Calculated properties

- the aqueous equilibrium [Zr(C2H5NO2)(OH)2(H2O)4]²⁺ + C2H5NO2 ⇌ [Zr(C2H4NO2)(C2H5NO2)(OH)(H2O)3]²⁺ + 2 H2O, ligand, in any protonation state: glycinate: LC-ωPBE-D3(BJ)/SMD//B3LYP-D4 with no outer waters (remark: not checked against measurements, and ωB97M-V/SMD's mean absolute error on binding constants is 9.3 log units) log10 of the equilibrium constant at 25 °C 6.5
- polar orthorhombic (Pca21) Hf0.5Zr0.5O2 with Li on 6.25% of the cation sites and compensating vacancies on 4.69% of the O sites, stress-free, one quasi-random Hf15Zr15Li2O61 cell, uniform polarization reversal with oxygen crossing the cation planes, through Pbcm: GGA-PBEsol (remark: not checked against measurements; the polar phase is strongly distorted) switching barrier 163.5 meV per formula unit, energy of the reversed state relative to the start, with the dopants left in place 24.7 meV per formula unit, spontaneous polarization (half the charge switched along c) 70.5 μC/cm²
- SiO<sub>2</sub> on (1-100)-oriented GaN, Si atom (bonded to 4 O at 1.59 to 1.85 Å; 2.7 Å from the defect's centre; 5.6 Å into the amorphous SiO2 from the interface) at an O vacancy (charge +2; 5.5 Å into the amorphous SiO2 from the interface) in a stack: r2SCAN ΔSCF on HSE06 geometries (remark: atoms' shifts narrowly missed their lab check; one small model of the interface; the frozen core made Si's shifts 12% too large in test molecules) core-level Si 2p binding-energy shift (relative to the mean line inside the amorphous SiO2 without the defect) 2.56 eV
- 2H-molybdenum ditelluride in No. 194, Ca incorporated on the Mo sublattice: HSE distance from the Ca atom to its nearest neighbour, Te (charge -3) 2.91 Å, displacement of the Ca atom from the lattice site (charge -3) 0.06 Å
- Ga<sub>2</sub>O<sub>3</sub> (amorphous), Ga atom (bonded to 5 O; 3.96 Å from the defect) at interstitial H (charge -1; as a hydroxyl; nearest metals Ga at 2.3 Å, Ga at 2.3 Å, Ga at 2.4 Å, Ga at 2.5 Å and Ga at 2.9 Å): HSE06 on r2SCAN geometries (remark: such values missed their lab check; a learned potential made the glass; metals trap two of the electrons; includes a lasting rearrangement of the glass) quadrupole coupling C_Q of ⁷¹Ga -24.0 MHz
- hydroxylated (1-102) surface of α-Al<sub>2</sub>O<sub>3</sub>, with terminal and bridging OH at 4.1 and 4.1 nm⁻² respectively, etch step *Al + *OH + HF(g) + HF(g) → *Al-F + HF(g) + H2O(g) (HF turning OH into H2O, with a second HF as the proton's relay), 1.22 nm² cell: r2SCAN+rVV10 (remark: the saddle covers only a later part of the step) zero-point correction to the activation barrier (from the start of the path) -0.03 eV, zero-point correction to the transition-state energy (relative to the separated reactants) 0.19 eV
- Mo(CH<sub>3</sub>NCH<sub>2</sub>)(ads) → Mo(ads) + CH<sub>3</sub>NCH<sub>2</sub>(ads) on Mo<sub>3</sub>Si(110), Si termination, Si precoverage 17.7 nm⁻², 1.35 nm² cell: optB88-vdW//rev-vdW-DF2 (remark: the same calculation in rev-vdW-DF2 missed its lab check on clean surfaces' barriers; the surface itself rearranges; an adsorbed state may be short-lived; the barrier may be too high, as the path starts above the reactants' lowest state; the search may have missed a lower arrangement of the layer; only an estimate, as no saddle converged) reverse activation barrier from the separately adsorbed products 1.48 eV
- amorphous Ga-Zn oxide (Ga:Zn = 1:1), O atom (bonded to 2 Ga and 1 Zn; 3.20 Å from the defect) at an O vacancy (charge 0; the missing O was bonded to 2 Ga and 1 Zn; nearest metals Ga at 1.6 Å, Zn at 1.7 Å, Ga at 2.8 Å, Zn at 3.0 Å and Ga at 3.2 Å): r²SCAN (remark: such values missed their lab check; a learned potential made the glass) quadrupole coupling C_Q of ¹⁷O 5.43 MHz, field-gradient asymmetry η 0.60
- gaseous SeH(OiPr), name: hydrido(isopropoxo)selenium: G0W0@ωB97X-D3(BJ)//ωB97X-D3(BJ) binding energy of occupied level 1 (counted from the highest, with levels of like energy grouped) 9.1 eV, binding energy of occupied level 2 (counted from the highest, with levels of like energy grouped) 10.5 eV, binding energy of occupied level 3 (counted from the highest, with levels of like energy grouped) 11.7 eV, binding energy of occupied level 4 (counted from the highest, with levels of like energy grouped) 12.7 eV, binding energy of occupied level 5 (counted from the highest, with levels of like energy grouped) 13.1 eV, binding energy of occupied level 6 (counted from the highest, with levels of like energy grouped) 13.6 eV
- t-phase (P42/nmc) ZrO<sub>2</sub> with La and Sc dopants on 6.25% and 6.25% of the cation sites and compensating vacancies on 3.12% of the O sublattice, stress-free, one quasi-random Zr28La2Sc2O62 cell: GGA-PBEsol (remark: not checked against measurements; the tetragonal cell is distorted, and is tetragonal only on average; the atoms moved further after the cell was relaxed, which leaves some stress) shortest edge of the pseudocubic cell 5.109 Å, middle edge of the pseudocubic cell 5.110 Å, longest edge of the pseudocubic cell 5.165 Å
- amorphous In2O3, O atom (neighbours In at 2.14 Å (which has 5 O), In at 2.15 Å (6 O), In at 2.21 Å (5 O), In at 2.38 Å (6 O); 2.42 Å from the defect) at an O vacancy (charge 0; the missing O was bonded to 4 In; nearest metals In at 2.0 Å, In at 2.2 Å, In at 2.5 Å, In at 2.5 Å and In at 3.4 Å): HSE06 on r2SCAN geometries (remark: such values missed their lab check; a learned potential made the glass; it may ionize in a larger cell) quadrupole coupling C_Q of ¹⁷O 2.89 MHz, field-gradient asymmetry η 0.48
- cyclo[C(CH<sub>2</sub>)CHCHCHCH]_ad + O_ad → cyclo[C(CH)CHCHCHCH]_ad + OH_ad on the (100) surface of Rh: harmonic transition-state theory on r2SCAN+rVV10//rev-vdW-DF2 (remark: the same calculation in rev-vdW-DF2 missed its lab check on barriers) log10 of the forward rate constant in s⁻¹ (200 °C, per site at unit coverages) -1.7, log10 of the forward rate constant in s⁻¹ (300 °C, per site at unit coverages) 0.8, log10 of the forward rate constant in s⁻¹ (400 °C, per site at unit coverages) 2.6, log10 of the backward rate constant in s⁻¹ (300 °C, per site at unit coverages) 3.1
- polar orthorhombic ZrO<sub>2</sub> (space group 29) with cation-site Nd at 6.25% and compensating O vacancies on 1.56% of the O sublattice, clamped to the polar phase's (001) plane at +2% biaxial strain, in its own lowest orientation, one quasi-random Zr30Nd2O63 cell: r²SCAN (remark: not checked against measurements) energy relative to the polar Pca21 film -13.6 meV per formula unit
- Ru(acac)3 adsorbed on Al-terminated RuAl(100) precovered with 2.5 CH3 per nm², 1.61 nm² cell, acac: acetylacetonate: RPBE//rev-vdW-DF2 (remark: the same calculation in rev-vdW-DF2 missed its lab check on clean surfaces) adsorption energy (negative if bound) -0.64 eV, change in adsorption energy from the clean surface (positive if weaker) 0.22 eV
- gallium nitride (GaN), F–Mn defect pair (F<sub>N</sub>–Mn<sub>Ga</sub>), charge +1, spin 5/2, about Cs symmetry, nucleus: Ga with 4 N at 1.92 to 1.96 Å, 3.12 Å from the atom with the most spin, mean of 2 alike: DD-PBE0 on HSE06 geometries (remark: the isotropic part lacks core polarization) isotropic ⁶⁹Ga hyperfine coupling a 8.17 MHz, axial ⁶⁹Ga hyperfine coupling b (A∥ = a + 2b) 0.67 MHz
- gas-phase abstraction ScCp2Cl + GeH3 → ScCp2 + GeH3Cl: collision-limit rate theory on ωB97M-V//ωB97X-D3(BJ) (remark: not checked against measurements; no saddle was found, and the real rate may be far lower) log10 of an upper bound on the reaction probability per collision (100 °C, high-pressure limit) -10.0, log10 of an upper bound on the reaction probability per collision (200 °C, high-pressure limit) -7.9, log10 of an upper bound on the reaction probability per collision (300 °C, high-pressure limit) -6.6, log10 of an upper bound on the reaction probability per collision (400 °C, high-pressure limit) -5.7
- the aqueous cleavage of the Si-Si bond of SiH2(SiH3)-SiH3 (a cluster model of silicon) by water, no further explicit waters, etchant at 1 mol/L, direct path with no adduct: PBE0-D3(BJ)/SMD//B3LYP-D4 (remark: this method missed its lab check) Gibbs energy barrier at 25 °C (largest rise from the reactants or any minimum reached first) 176.7 kJ/mol, log10 of the Eyring rate per bond in s⁻¹ (25 °C, in pure water) -18.2
- the reaction CCHCHCHCO* → CCHCHCHC* + O* on Ir(100): rev-vdW-DF2 (remark: not checked against measurements) reaction energy (each species adsorbed separately) -0.07 eV
- monoclinic zirconia in No. 14, Ga–Ga defect pair (Ga<sub>Zr</sub>–Ga<sub>Zr</sub>), charge -1, spin 1/2, about C1 symmetry, nucleus: Ga with 4 O at 1.91 to 1.94 Å, part of the defect, 2.61 Å from the atom with the most spin: HSE (remark: this charge is never the stable one; the isotropic part lacks core polarization) principal ⁶⁹Ga hyperfine value (smallest in size) -45.6 MHz, principal ⁶⁹Ga hyperfine value (middle in size) -45.9 MHz, principal ⁶⁹Ga hyperfine value (largest in size) -48.8 MHz
- beta-silicon carbide, Mn incorporated on the Si sublattice, 3C polytype, charge -2, spin 5/2, about Td symmetry, nucleus: Mn with 4 C at 2.06 Å, part of the defect and with the most spin: DD-PBE0 on HSE06 geometries (remark: not checked against measurements) quadrupole coupling eQVzz/h of ⁵⁵Mn 0.00 MHz
- cubic Y2O3 in Ia-3, vanadium (V, which isn't a vacancy) on Y's site, on the Y site with 6 O neighbours at a mean 2.28 Å, net spin 2 μB at charge 0 and 3 μB at charge -1: r²SCAN (remark: the host also self-traps holes; from an extrapolated curve; such barriers missed their lab check, and real ones can be far lower) classical capture barrier from the configuration-coordinate curves (hole capture at charge -1) 1.24 eV
- As vacancy with 2 added H near the interface of Al<sub>2</sub>O<sub>3</sub> on Ga-terminated GaAs(001), 1.7 Å into the GaAs from interface 1, the upper cation-terminated (001) face of GaAs against Al2O3: r²SCAN (remark: one site in one model; the defect moves or rebonds away from this site; includes a wider rearrangement of the stack; a lower state of another sort isn't counted; not checked against measurements) passivation reaction energy (negative if exothermic) exchanging atoms with H2 molecules (Fermi level at mid-gap of GaAs) -1.12 eV
- amorphous In-Ga-Zn-O (In:Ga:Zn = 1:4:1), H atom (nearest O at 0.966 and 2.48 Å; its O has Ga at 1.94 Å (which has 6 O), In at 2.28 Å (6 O)) at an O vacancy with one H 3.0 Å away (charge 0; as a hydroxyl; the missing O was bonded to 1 In and 2 Ga; the metals nearest to the vacant site are Ga at 1.4 Å, In at 1.7 Å, Ga at 1.7 Å, Ga at 3.3 Å and Ga at 3.4 Å): LAK on r2SCAN geometries (remark: not checked against measurements; a learned potential made the glass; it may ionize in a larger cell) isotropic ¹H hyperfine coupling -0.1 MHz, principal ¹H hyperfine value (smallest in size) -0.6 MHz, principal ¹H hyperfine value (middle in size) -1.6 MHz, principal ¹H hyperfine value (largest in size) 1.8 MHz
- gas-phase protolysis Ir(cod)Cp + HI → Ir(cod)I + CpH, cod: 1,5-cyclooctadiene: ωB97M-V//ωB97X-D3(BJ) (remark: this method missed its lab check on activation energies; the saddle lies below the separated products) activation enthalpy at 298 K (from separated reactants, singlet path) 78.7 kJ/mol
- amorphous In-Zn oxide (In:Zn = 5:1), In atom (with a share of the trapped electrons; neighbours O at 2.11, 2.17, 2.17 and 2.62 Å; nearest metal In at 2.78 Å; 3.29 Å from the defect) at interstitial H (charge -1; as a hydroxyl; nearest metals In at 2.7 Å, In at 2.7 Å, In at 2.9 Å, In at 3.3 Å and In at 3.3 Å): LAK on r2SCAN geometries (remark: such values missed their lab check, which had only other elements; a learned potential made the glass; metals trap two of the electrons, and in HSE06 such forms are almost never as stable as charge +1; includes a lasting rearrangement of the glass) quadrupole coupling C_Q of ¹¹⁵In -378 MHz, field-gradient asymmetry η 0.09
- amorphous In-Zn mixed oxide with a molar In-to-Zn ratio of 1:1, O atom (bonded to 2 In and 1 Zn; to 2 In and 2 Zn without the defect; 3.47 Å from the defect) at an O vacancy (charge +2; the missing O was bonded to 1 In and 3 Zn; nearest metals In at 1.9 Å, Zn at 2.2 Å, Zn at 2.6 Å, Zn at 3.0 Å and Zn at 3.3 Å): r²SCAN (remark: such values missed their lab check; a learned potential made the glass; includes a lasting rearrangement of the glass) quadrupole coupling C_Q of ¹⁷O 5.30 MHz, field-gradient asymmetry η 0.53
- w-Al<sub>0.67</sub>Sc<sub>0.33</sub>N(0001) capacitor (Pt(111) electrodes, shorted, V = 0), 8 cation planes thick, ordered alloy with zigzag chains of the rarer cation, fcc Pt strained to fit the film, abrupt single-domain model, with Hf in place of all the outermost cations at its top interface: PBEsol on r2SCAN+rVV10 geometries (remark: not checked against measurements) difference between the polarities in the two interfaces' mean electron barrier (polarized up minus down) -0.85 eV, energy difference between the polarities (polarized up minus down) -0.88 J/m²
- amorphous In-Ga-Zn-O (In:Ga:Zn = 3:1:1), Zn atom (bonded to 4 O; 2.86 Å from the defect) at interstitial H (charge -1; as H on metal; nearest metals In at 1.9 Å, In at 2.2 Å, Ga at 2.8 Å, Zn at 2.9 Å and In at 2.9 Å): LAK on r2SCAN geometries (remark: such values missed their lab check; a learned potential made the glass; usually not the lowest form at this charge) quadrupole coupling C_Q of ⁶⁷Zn -16.3 MHz
- hafnium diboride (HfB<sub>2</sub>) in No. 191, Be incorporated on the B sublattice: r²SCAN (remark: not checked against measurements; may not be converged with the cell's size) solution energy (against bulk Be and bulk B) 0.71 eV
- HZO (HfZrO<sub>4</sub>) in No. 7, La–Sc defect pair (La<sub>Zr</sub>–Sc<sub>Hf</sub>), polar orthorhombic phase, Hf and Zr in alternate (001) planes, charge 0, atom: O with 1 O at 1.49 Å, 1 Sc at 2.14 Å, 1 Zr at 2.15 Å and 1 La at 2.55 Å, 2.1 Å from the defect: HSE06 ΔSCF on r2SCAN geometries (remark: such values missed their lab check) core-level O 1s binding-energy shift (relative to the same site in the perfect crystal) 3.23 eV, core-level O 1s binding-energy shift (relative to the mean over O's sites in the perfect crystal) 3.00 eV
- the first intermediate in the aqueous cleavage of the Si-O bond of SiF2-O in the ring SiF2O(SiH2O)2 (a cluster model of strained SiO2) by H3PO4, 3 further explicit waters, etchant at 1 mol/L, associative path; at this point: adduct: ωB97M-V/SMD//B3LYP-D4 Si-O Wiberg bond order (bond to the leaving group) 0.66
- clean Si(001)-2×1, strained by −3.0% in its plane, reaction Te (adatom) + Si (top layer) → Te (top layer) + Si (adatom) (incorporation of an adatom), 2.22 nm² cell: r2SCAN+rVV10 (remark: not checked against measurements) incorporation energy (negative if favourable) 0.26 eV